Calculated properties

r2SCAN+SOC run on Rb2BaPt2(CN)8 (P4/mmm, tetragonal) finished: valence spin splitting = 0.00 meV, valence spin splitting coefficient α = 0.00 eV Å, conduction spin splitting = 0.00 meV, conduction spin splitting coefficient α = 0.00 eV Å
r2SCAN+SOC run on Ag2SO4 (I-42m) finished: valence spin splitting = 0.00 meV, conduction spin splitting = 0.00 meV
r2SCAN+SOC run on CdSn2Br6 (cadmium tin bromide) (R-3m, rhombohedral) finished: valence spin splitting = 0.00 meV, valence spin splitting coefficient α = 0.00 eV Å, conduction spin splitting = 0.00 meV, conduction spin splitting coefficient α = 0.00 eV Å
r2SCAN+SOC run on Ti2O(PO4)2 (P-1, triclinic) finished: valence spin splitting = 0.00 meV, valence spin splitting coefficient α = 0.00 eV Å, conduction spin splitting = 0.00 meV, conduction spin splitting coefficient α = 0.00 eV Å
r2SCAN+SOC run on Cs3Rb5H8 (cesium rubidium hydride) (R-3m, rhombohedral) finished: valence spin splitting = 0.00 meV, valence spin splitting coefficient α = 0.00 eV Å, conduction spin splitting = 0.00 meV, conduction spin splitting coefficient α = 0.00 eV Å
r2SCAN+SOC run on monoclinic Berthollet's salt finished: valence spin splitting = 0.00 meV, valence spin splitting coefficient α = 0.00 eV Å, conduction spin splitting = 0.00 meV, conduction spin splitting coefficient α = 0.00 eV Å
r2SCAN+SOC run on YAlS3 (yttrium aluminum sulfide) (R-3, rhombohedral) finished: valence spin splitting = 0.00 meV, valence spin splitting coefficient α = 0.00 eV Å, conduction spin splitting = 0.00 meV, conduction spin splitting coefficient α = 0.00 eV Å
r2SCAN+SOC run on KLaFe(CN)6 (P-31c) finished: valence spin splitting = 0.00 meV, valence spin splitting coefficient α = 0.00 eV Å, conduction spin splitting = 0.00 meV, conduction spin splitting coefficient α = 0.00 eV Å
r2SCAN+SOC run on intermetallic K2Ga3 (I4/mmm, tetragonal) finished: valence spin splitting = 0.00 meV, valence spin splitting coefficient α = 0.00 eV Å, conduction spin splitting = 0.00 meV, conduction spin splitting coefficient α = 0.00 eV Å
r2SCAN+SOC run on Ga23O27N5 (P1, triclinic) finished: valence spin splitting = 0.00 meV, conduction spin splitting = 0.00 meV
r2SCAN+SOC run on Rb2TlMg2Br7 (rubidium thallium magnesium bromide) (I4/mmm, tetragonal) finished: valence spin splitting = 0.00 meV, valence spin splitting coefficient α = 0.00 eV Å, conduction spin splitting = 0.00 meV, conduction spin splitting coefficient α = 0.00 eV Å
r2SCAN+SOC run on ytterbium dihydride (Pnma, orthorhombic) finished: valence spin splitting = 0.00 meV, valence spin splitting coefficient α = 0.00 eV Å, conduction spin splitting = 0.00 meV, conduction spin splitting coefficient α = 0.00 eV Å
r2SCAN+SOC run on RbK2LaF6 (rubidium potassium lanthanum fluoride) (R3, rhombohedral) finished: valence spin splitting = 14 meV, valence spin splitting coefficient α = 0.10 eV Å, conduction spin splitting = 0.00 meV
r2SCAN+SOC run on C16H14Cl2N4OZn (P-1, triclinic) finished: valence spin splitting = 0.00 meV, valence spin splitting coefficient α = 0.00 eV Å, conduction spin splitting = 0.00 meV, conduction spin splitting coefficient α = 0.00 eV Å
r2SCAN+SOC run on Rb3OBr (Pnma, orthorhombic) finished: valence spin splitting = 0.00 meV, valence spin splitting coefficient α = 0.00 eV Å, conduction spin splitting = 0.00 meV, conduction spin splitting coefficient α = 0.00 eV Å
r2SCAN+SOC run on KCe2PaO6(O2) (P2/m) finished: valence spin splitting = 0.00 meV, valence spin splitting coefficient α = 0.00 eV Å, conduction spin splitting = 0.00 meV, conduction spin splitting coefficient α = 0.00 eV Å